[RPBE] Cu_Si at the Σ3 (112)[1-10] STGB in fluorite-structured CoSi2, A = 1.04 nm² per solute (remark: not checked against measurements): segregation energy at the most stable site, relative to a substitutional site in bulk CoSi2 (negative = favorable segregation) = -1.06 eV
[RPBE] manganese substituting for cobalt at the coincidence interface between Si-terminated CoSi2(111) and Ta-terminated WC-type TaN(0001), one impurity atom per 0.86 nm², near-coincidence match of 7:12 surface cells, in-plane rotation 10.9°, misfit accommodated by straining TaN -2.2% and -2.2% (remark: not checked against measurements; an idealized interface, with no sites tried inside the TaN): segregation energy at the most stable site, relative to a substitutional site in bulk CoSi2 (negative = favorable segregation) = -0.74 eV